At the r2SCAN+rVV10 level, Tm2TeO6 (P-31m, #162) shows a lowest zone-center optical phonon frequency of -59 cm^-1 and an ω_max(Γ) without LO-TO splitting of 654 cm^-1.
At the r2SCAN+rVV10 level, B8Se12S3I6 (P21/m) shows a lowest zone-center optical phonon frequency of 5 cm^-1 and a maximum zone-center phonon frequency with LO-TO splitting of 959 cm^-1.
According to r2SCAN+rVV10, AlSbO3 (R-3) has a lowest zone-center optical phonon frequency of 149 cm^-1 and a maximum zone-center phonon frequency with LO-TO splitting of 823 cm^-1.
According to r2SCAN+rVV10, BeGeF4 (P21/m, #11) has a lowest zone-center optical phonon frequency of 39 cm^-1 and a maximum zone-center phonon frequency with LO-TO splitting of 953 cm^-1.